* insertion reaction CuCl + SiH2 → Cu(SiH2Cl) in the gas phase: r2SCAN-D4//ωB97X-D3(BJ) (remark: the same calculation in ωB97M-V missed its lab check on transition metals' reaction enthalpies) molar reaction enthalpy Δ_rH at T = 298 K -288.7 kJ mol⁻¹
* gas-phase reaction AlBr3 → AlBr2 + Br: r2SCAN-D4//PBE0-D3(BJ) (remark: not checked against measurements) enthalpy change for the reaction at 298 K 399.0 kJ mol⁻¹
* the gas-phase reaction Al(EtCp)Cl2 → AlHCl2 + cyclo[C(CHCH3)CHCHCHCH]: CCSD(T)//PBE0-D3(BJ) (remark: not checked against measurements) enthalpy change for the reaction at 298 K 178.1 kJ mol⁻¹
* gas-phase reaction Al(CH3CH(CH2)CH3)2(acac) → Al(CH3CH(CH2)CH3)(CH3CHCH2)(acac) + CH3, acac: acetylacetonate: ωB97M-V//PBE0-D3(BJ) (remark: not checked against measurements) enthalpy change for the reaction at 298 K 348.5 kJ mol⁻¹
* gas-phase reaction MoCl5 + Si(NH2)3 → MoCl4 + SiCl(NH2)3, second reactant: a molecular model of a K centre, which is a threefold Si with an unpaired electron; surface modeled: silicon nitride: r2SCAN-D4//ωB97X-D3(BJ) (remark: not checked against measurements; the pair has a much lower bound form, so the molecule may stay on the site instead) molar reaction enthalpy Δ_rH at T = 298 K -285.3 kJ mol⁻¹
* reaction MoO2Cl2(g) + Si2H6(g) → MoO2(SiH3)Cl(g) + SiH3Cl(g): PW6B95-D3(BJ)//ωB97X-D3(BJ) (remark: not checked against measurements; a species has a lower, rearranged form) molar reaction enthalpy Δ_rH at T = 298 K 22.8 kJ mol⁻¹
* gas-phase reaction CHICO → CHI + CO: r2SCAN-D4//PBE0-D3(BJ) (remark: not checked against measurements; a ground state's spin is unsure) enthalpy change for the reaction at 298 K 298.6 kJ mol⁻¹
* gas-phase reaction CHCCHCCF2 → CHCCCCF2 + H: r2SCAN+rVV10//PBE0-D3(BJ) enthalpy change for the reaction at 298 K 305.0 kJ mol⁻¹
* gas-phase reaction Al(C2H5)I2 → Al(C2H5)I + I: r2SCAN-D4//PBE0-D3(BJ) (remark: not checked against measurements) enthalpy change for the reaction at 298 K 330.7 kJ mol⁻¹
* gas-phase formation of MoO2(OOH)Br and HBr from MoO2Br2 and H2O2 by protonolysis: r2SCAN-D4//ωB97X-D3(BJ) (remark: the same calculation in ωB97M-V missed its lab check on transition metals' reaction enthalpies) molar reaction enthalpy Δ_rH at T = 298 K 8.1 kJ mol⁻¹
* insertion reaction GeCl4 + SiF2 → GeCl3SiClF2 in the gas phase: PW6B95-D3(BJ)//ωB97X-D3(BJ) molar reaction enthalpy Δ_rH at T = 298 K -173.8 kJ mol⁻¹
* gas-phase reaction WO2F → WOF + O: RPBE//PBE0-D3(BJ) (remark: not checked against measurements) enthalpy change for the reaction at 298 K 700.0 kJ mol⁻¹
* gas-phase reaction Mo(CH2CHCH2)Cp(CO)2 → Mo(CH2CHCH2)(CO)2 + Cp: ωB97M-V//PBE0-D3(BJ) (remark: not checked against measurements; a ground state's spin is unsure) enthalpy change for the reaction at 298 K 478.8 kJ mol⁻¹
* gas-phase reaction cymene → cyclo[C(C(CH2)(CH3))CHCHC(CH3)CHCH] + H2, cymene: p-cymene: PBE0-D3(BJ) (remark: not checked against measurements) enthalpy change for the reaction at 298 K 126.4 kJ mol⁻¹, ΔS_reaction (T = 298 K, P = 1 bar) 123 J/(mol K)
* gas-phase reaction CH3F → CH2F + H: r2SCAN+rVV10//PBE0-D3(BJ) (remark: not checked against measurements) enthalpy change for the reaction at 298 K 399.7 kJ mol⁻¹
* gas-phase abstraction Ru(CH2CHCHCH2)(PhEt) + CH3 → Ru(cyclo[C(CHCH3)CHCHCHCHCH])(CH2CHCHCH2) + CH4, PhEt: ethylbenzene: PBE0-D3(BJ)//ωB97X-D3(BJ) (remark: the same calculation in ωB97M-V missed its lab check on transition metals' reaction enthalpies) molar reaction enthalpy Δ_rH at T = 298 K -68.5 kJ mol⁻¹